Compound; Space group; System; Functional; Remark; Result; experiment
GeSe; -; nanosheet, ε_biax = +3% in plane; HSE06; -; electron affinity 3.4 eV; -
tetragonal BaTiO3; P4mm; +0.75% biaxial strain in the (100) plane; rigid-ion Morse (force field); doubtful; "E_strained − E_unstrained 0.914 meV atom⁻¹; mean in-plane normal stress in the tension-positive convention 1.509 GPa"; -
Hf2Ti2VSi3; Pm; +0.75% biaxial strain in the (010) plane; PBE; -; cell volume per atom 17 Å³/atom; -
wurtzite GaN; P63mc; -1.5% biaxial strain parallel to (11-20); PBEsol; -; "a 3.155 Å; c-axis lattice parameter 5.108 Å; calculated density 6.235 g/cm^3; mean nearest-neighbour distance 1.931 Å; shortest center-to-vertex distance in the Ga coordination polyhedron 1.931 Å; first-shell Ga bond distance (max.) 1.937 Å"; "unstrained GaN (2H, P63mc): a = 3.19, c = 5.18 Å; unstrained GaN (P63mc): density = 6.15 g/cm³ (298 K)"
lead zirconium tin oxide (Pb2ZrSnO6); I4/m; -; PBEsol; -; E_form -2.0 eV per atom; -
copper indium oxide (CuInO2); P4mm; at p = 12 GPa; revPBE+D3(BJ); -; calculated energy gap 0.0 eV; -
tantalum molybdenum oxide (TaMoO4); P21/c; [001], [010] shear strain component = +3.38%; PBE; -; "maximum atom-resolved spin moment 2.369 μ_B; E_strained − E_unstrained 3.771 meV atom⁻¹; tangential stress 3.259 GPa"; -
CdBaAsF; P4/nmm; +1% uniaxial deformation along [001]; PBE0@PBE; -; calculated direct band gap 2.405 eV; -
Lu3V8Ru3Ga; Pm-3m; -; PBE; -; maximum atom-resolved spin moment 0.000 μ_B; -
calcium magnesium chloride (CaMgCl4); P2/m; -; SevenNet-0 (machine-learned potential); doubtful: it includes the strain energy of another functional's geometry; energy relative to the P-3m1 ordering -16.04 meV atom⁻¹; -
Ti3Zn intermetallic; Pm-3m; lattice parameters set to Ti3Au values; MACE-MPA-0 (machine-learned potential); -; "vL (polycrystal) 5.184 km/s; isotropic aggregate VS 2.676 km/s; Debye temperature from elastic wave velocities 348.1 K"; -
InScN2; Cm; on the lattice of InGaN2; PBEsol; -; "mean nearest-neighbour distance 2.034 Å; ⟨d⟩ from the Sc site to its 4 NNs 2.023 Å"; -
VAl3O6; R3; -; PBE; doubtful: the gap is so narrow that the bands may be crossed or inverted; calculated energy gap 0.1 eV; -
tin oxide (SnO2); P3221; -; LDA; -; εs 10; SnO2 (cassiterite, P42/mnm): static permittivity = 14 (natural mineral grains)
Ta2Ti2Si3Ge; Pmm2; +3.6% biaxial strain parallel to (001); r2SCAN; -; density of states N(E) averaged over approximately EF ± 0.2 eV 0.477 states/eV per atom; -
Cd2HgS2Se; P3m1; at 2 GPa; PBE; -; "a 4.223 Å; c-axis lattice parameter 20.68 Å; calculated density 5.910 g/cm^3; mean nearest-neighbour distance 2.575 Å; shortest center-to-vertex distance in the Se coordination polyhedron 2.624 Å; first-shell Se bond distance (max.) 2.656 Å"; -
In2GaN2Sb; P3m1; -; LDA; -; E_form -0.3 eV per atom; -
RuRh2CoAl4 intermetallic; P4mm; -1.5% biaxial strain parallel to (001); PBE; -; cell volume per atom 13 Å³/atom; -
Nb2Ta2As4SbP3; Cm; -1% biaxial strain parallel to (010); SevenNet-l3i5 (machine-learned potential); -; cell volume per atom 18 Å³/atom; -
cobalt platinum silicide (Co3PtSi4); R3; -; MACE-MPA-0 (machine-learned potential); -; frequency of the lowest Γ-point optical mode (negative values denote imaginary frequencies) 102.4 cm^-1; -
CoAgAl2 intermetallic; P4/mmm; -3% equibiaxial strain in (001), other strain components zero; PBEsol; -; "density of states N(E) averaged over approximately EF ± 0.2 eV 0.372 states/eV per atom; spin polarisation of the electronic states near the Fermi level 12.42 %; maximum atom-resolved spin moment 0.411 μ_B; E_strained − E_unstrained 26.59 meV atom⁻¹; mean in-plane normal stress in the tension-positive convention -11.24 GPa"; -
SiGe2N4; P21/m; -; PBE+D3; -; electron effective mass 0.36 m_0; -
CuAu-type Ga0.5In0.5P; -; +1.6% biaxial strain parallel to (001); LDA; -; "E_strained − E_unstrained 3.883 meV atom⁻¹; mean in-plane normal stress in the tension-positive convention 1.745 GPa"; -
BiNa6SbO8; P2; -; PBEsol; -; "shortest center-to-vertex distance in the O coordination polyhedron 1.963 Å; first-shell O bond distance (max.) 2.527 Å"; -
Ir; Im-3m; -; LAK; -; "density of states N(E) averaged over approximately EF ± 0.2 eV 1.084 states/eV per atom; mean Fermi velocity ⟨vF⟩ 6.343 10⁵ m/s; spin polarisation of the electronic states near the Fermi level -34.58 %; maximum atom-resolved spin moment 1.338 μ_B"; -
hexagonal MoP; -; -; PBE; -; "density of states N(E) averaged over approximately EF ± 0.2 eV 0.405 states/eV per atom; mean Fermi velocity ⟨vF⟩ 6.040 10⁵ m/s"; -
GeS; -; nanosheet; optB88-vdW; doubtful: it relaxed to a cell whose proportions differ from the given one's by over 8%; IP 5.3 eV; -
B1 PbTe; -; -1.5% biaxial strain parallel to (110); rev-vdW-DF2; -; "E_strained − E_unstrained 4.063 meV atom⁻¹; mean in-plane normal stress in the tension-positive convention -1.233 GPa"; -
Ru2PtNi intermetallic; P4mm; -; PBE; -; cell volume per atom 14 Å³/atom; -
GeSi5C6; P31m; -; HSE06@PBE; -; calculated energy gap 3.3 eV; -
ZrTiN2; P4/mmm; -; PBEsol; -; density of states N(E) averaged over approximately EF ± 0.2 eV 0.408 states/eV per atom; -
Pd3CoSe2Te2; P3m1; +2.4% biaxial strain in the (0001) plane; MACE-MPA-0 (machine-learned potential); -; "E_strained − E_unstrained 8.694 meV atom⁻¹; mean in-plane normal stress in the tension-positive convention 3.030 GPa"; -